{"formula": "amorphous InGaZnO4 of low density (5.53 g/cm³)", "case": "O vacancy holding one H (charge 0; as H on metal; the missing O was bonded to 3 In and 1 Ga; nearest metals In at 1.9 Å, Zn at 2.1 Å, In at 2.3 Å, Ga at 3.0 Å and Ga at 3.5 Å)", "xc": "HSE06 on r²SCAN geometries", "remark": "not checked against measurements; a learned potential made the glass; this form is never the stable one in HSE06", "root-mean-square width of the entire electron spin resonance spectrum arising from indium, gallium and hydrogen hyperfine interactions [mT]": 435.0, "square root of the second central moment of the full EPR spectrum due to In, Ga and H hyperfine interactions without the nucleus contributing most [mT]": 59.5, "spin participation ratio (as a fraction of a cell of about 170 atoms)": 0.037}